First-principles data

Cl6 Si1 Zn1 (P3) by AM05 → directionally averaged hole effective mass (harmonic mean) 3.685 m_0
O4 Pb1 Ti1 (Cmmm), +2.4% biaxial (001) strain at constant perpendicular cell length by DFT-LDA → directionally averaged hole effective mass (harmonic mean) 1.842 m_0, energy difference ΔE with respect to the unstrained lattice 15.01 meV per atom, direction-averaged in-plane stress σip (positive for tension) 8.382 GPa
Al1 Ga3 P4 (R3m) by r²SCAN → directionally averaged hole effective mass (harmonic mean) 0.256 m_0
wurtzite aluminium nitride (P6_3mc), uniaxial [11-20] strain of -1.5% by revPBE+D3 → directionally averaged hole effective mass (harmonic mean) 0.730 m_0
As2 Ga2 In1 P1 (I-4m2) by GGA-PBEsol → directionally averaged hole effective mass (harmonic mean) 0.070 m_0
magnesium metagermanate ilmenite by GGA-PBE (remark: doubtful) → directionally averaged hole effective mass (harmonic mean) 2.116 m_0
SnZnO2 (P4mm), at 3 GPa by optB88-vdW+U → directionally averaged hole effective mass (harmonic mean) 0.691 m_0
Ge6 Si5 Sn1 (C2) by GFN1-xTB (tight binding) → directionally averaged hole effective mass (harmonic mean) 0.176 m_0, Voigt–Reuss–Hill shear modulus 36.04 GPa, Hill-averaged Young's modulus 93.31 GPa, Poisson's ratio (Hill) 0.294, estimated Vickers hardness (empirical correlation) 5.442 GPa
Ca1 O6 Pb1 Ti2 (P4mm), uniaxial [110] strain of +1.5% by r²SCAN → directionally averaged hole effective mass (harmonic mean) 0.544 m_0
SrLa2TiO6 (R32) by GGA-PBEsol (remark: doubtful) → directionally averaged hole effective mass (harmonic mean) 3.755 m_0
Al2 N5 Sc2 Y1 (R-3m) by GGA-PBE → directionally averaged hole effective mass (harmonic mean) 0.442 m_0
Ca1 Cl4 Ge1 (P4/nmm) by rev-vdW-DF2 → directionally averaged hole effective mass (harmonic mean) 1.281 m_0
Mo1 Se4 W1 (P-6m2) by GFN1-xTB (tight binding) → directionally averaged hole effective mass (harmonic mean) 0.675 m_0
Cd1 S1 Se1 Zn1 (P3m1), +0.75% biaxial strain parallel to (0001) by PBEsol+D3(BJ) → directionally averaged hole effective mass (harmonic mean) 0.289 m_0
In4Cl3Br (P4/mmm) by GGA-PBE (remark: doubtful) → directionally averaged hole effective mass (harmonic mean) 0.197 m_0
Mo2 S3 Se1 (P3m1) by LAK → directionally averaged hole effective mass (harmonic mean) 0.733 m_0
Be1 Hg1 Te4 Zn2 (I-42m) by GGA-PBEsol → directionally averaged hole effective mass (harmonic mean) 0.172 m_0, ΔE relative to the Pmm2 ordered structure (29% unlike pairs) -0.579 meV per atom
Li6 O4 Zn1 (P4_2/nmc) by GGA-PBE → directionally averaged hole effective mass (harmonic mean) 1.808 m_0
Hf3 O8 Sn1 (Immm), constrained to the SnGe3O8 lattice by GGA-PBE → directionally averaged hole effective mass (harmonic mean) 1.752 m_0
calcite-type scandium orthoborate, -1% biaxial strain parallel to (11-20) by GGA-PBE (remark: doubtful) → directionally averaged hole effective mass (harmonic mean) 1.587 m_0
lithium bismuthate (R-3) by GGA-PBEsol → directionally averaged hole effective mass (harmonic mean) 3.149 m_0, Voigt–Reuss–Hill shear modulus 20.01 GPa, Hill-averaged Young's modulus 54.49 GPa, ΔE relative to R-3c 1.43 meV per atom, Poisson's ratio (Hill) 0.362
yttrium trichloride (P6_3/m), uniaxial [0001] strain of -2.4% by GGA-PBEsol (remark: doubtful) → directionally averaged hole effective mass (harmonic mean) 1.158 m_0
LiAlTi2O6 (Pmm2), at 3 GPa by GGA-PBE (remark: doubtful) → directionally averaged hole effective mass (harmonic mean) 2.340 m_0
BaCaTi2O6 (Amm2) by GGA-PBE → directionally averaged hole effective mass (harmonic mean) 1.349 m_0
B1 Ga1 N2 (P-62m) by r2SCAN+rVV10 → directionally averaged hole effective mass (harmonic mean) 1.178 m_0
Hf2 S8 Ti1 Zr1 (P-42m), at a pressure of 5 GPa by RPBE (remark: doubtful) → directionally averaged hole effective mass (harmonic mean) 0.956 m_0
Al3 B5 N8 (Pmm2) by DFT-LDA (remark: doubtful) → directionally averaged hole effective mass (harmonic mean) 1.235 m_0
Ge1 Hf1 O8 Zr2 (Cm) by r²SCAN (remark: doubtful) → directionally averaged hole effective mass (harmonic mean) 6.053 m_0
Mo3 S3 Se5 W1 (P3m1) by rev-vdW-DF2 (remark: doubtful: the gap is so narrow that the bands may be inverted) → directionally averaged hole effective mass (harmonic mean) 0.953 m_0
Nb1 O6 Pb2 Sc1 (Pmm2), uniaxial [010] strain of +1.6% by DFT-LDA → directionally averaged hole effective mass (harmonic mean) 0.494 m_0, energy difference ΔE with respect to the unstrained lattice 2.314 meV per atom, uniaxial normal stress (compression negative) 3.422 GPa
Ge2 S1 Se3 Sn2 (Pm), +3% biaxial strain parallel to (001) by optB88-vdW → directionally averaged hole effective mass (harmonic mean) 0.546 m_0
Ga3 Lu1 O6 (R3) by revPBE → directionally averaged hole effective mass (harmonic mean) 2.507 m_0